- Ba2CuAgO8 in P1, no. 1: LDA+U (remark: doubtful: it relaxed to a cell whose proportions differ from the given one's by over 8%) energy of mixing ΔE_mix (reference states: BaCuO4 and BaAgO4, both in space group P-1) 4.775 meV atom⁻¹